DFT results

Calculations on CaPt5 (P6/mmm) with r2SCAN yield a formation energy from the elements of -0.59 eV/atom.

With PW91, we obtain for RbW3 (Fm-3m) a formation energy from the elements of 1.98 eV/atom.

Calculations on Pb2S3Sn (I4/mmm) with MACE-MPA-0 (machine-learned potential) yield a formation energy from the elements of -0.49 eV/atom.

Calculations on Nb2Hf2C3 (I4/mmm) with r2SCAN yield a formation energy from the elements of -0.77 eV/atom.

Calculations on C2TaZr (P-6m2) with r2SCAN yield a formation energy from the elements of -0.76 eV/atom.

With WC, we obtain for LaAl2Ge2 (P-3m1) (remark: doubtful: it includes the strain energy of another functional's geometry) a formation energy from the elements of -0.50 eV/atom.

Calculations on rocksalt CNb (Fm-3m) with RPBE yield a formation energy from the elements of -0.62 eV/atom. Experimentally, CNb (Fm-3m) has a formation enthalpy of -139.8 kJ/mol (NaCl type).

With LAK, we obtain for CTaTiW (P-6m2) (remark: doubtful: it includes the strain energy of another functional's geometry) a formation energy from the elements of -0.25 eV/atom.

Calculations on BCLuNi (P4/nmm) with MACE-MPA-0 (machine-learned potential) yield a formation energy from the elements of -0.61 eV/atom.

Calculations on AsIn3P2 (I-4m2) with r2SCAN yield a formation energy from the elements of -0.37 eV/atom.

Calculations on NaNbO2 (P63/mmc) with LAK (remark: doubtful: it includes the strain energy of another functional's geometry) yield a formation energy from the elements of -2.53 eV/atom.

With AM05, we obtain for AlCNbP (P3m1) a formation energy from the elements of -0.06 eV/atom.

With PBEsol, we obtain for cadmoselite (CdSe) a formation energy from the elements of -0.55 eV/atom. In the lab, it shows a formation enthalpy of -0.7374 eV/atom (α, 298.15 K, third law evaluation, transpiration vapour pressure).

With r2SCAN, we obtain for AgAlTi (I4mm) a formation energy from the elements of -0.22 eV/atom.

Calculations on full-Heusler LuNi2Sn with PBEsol yield a formation energy from the elements of -0.54 eV/atom.

With LDA, we obtain for NbWSi4 (P4/mmm) (remark: doubtful: it includes the strain energy of another functional's geometry) a formation energy from the elements of -0.50 eV/atom.

Calculations on Al4AsBi3 (P-4m2) with PET-MAD-S 1.6 (machine-learned potential) yield a formation energy from the elements of -0.11 eV/atom.

Calculations on CHf2N2Nb (P3m1) with r2SCAN yield a formation energy from the elements of -1.49 eV/atom.

With r2SCAN+SOC, we obtain for Cu2HfTa (P-6m2) a formation energy from the elements of 0.31 eV/atom.

With PBEsol, we obtain for C2MoV (P-3m1) a formation energy from the elements of -0.14 eV/atom.

With optB88-vdW, we obtain for CMoTi (R3m) (remark: doubtful: it includes the strain energy of another functional's geometry) a formation energy from the elements of -0.45 eV/atom.

Calculations on C3Ta2Zr (I4/mmm) with LDA yield a formation energy from the elements of -0.76 eV/atom.

With PBEsol, we obtain for ordered CuBr0.25Cl0.75 (P-43m) a formation energy from the elements of -0.39 eV/atom.

Calculations on GeLiZn (P63mc) with LDA yield a formation energy from the elements of -0.18 eV/atom.

Calculations on Cu3Se4V (I-43m) with PBEsol yield a formation energy from the elements of 0.00 eV/atom.

Calculations on O4SiTi (I-4m2) with RPBE (remark: doubtful: it includes the strain energy of another functional's geometry) yield a formation energy from the elements of -2.72 eV/atom.

Calculations on BC2Sc2 (I4/mmm) with r2SCAN+rVV10 yield a formation energy from the elements of -0.77 eV/atom.

With PBEsol, we obtain for Ga2Ni (P-3m1) a formation energy from the elements of -0.19 eV/atom.

Calculations on C3Nb2Ti (P-3m1) with PBEsol yield a formation energy from the elements of -0.75 eV/atom.

With PET-OMat-S (machine-learned potential), we obtain for CaCu5-type Cu5Y a formation energy from the elements of -0.20 eV/atom.

Calculations on AlGaN3Sc (P3m1) with PW91 yield a formation energy from the elements of -1.02 eV/atom.

Calculations on Ge4MoNb (P4/mmm) with PBE yield a formation energy from the elements of -0.20 eV/atom.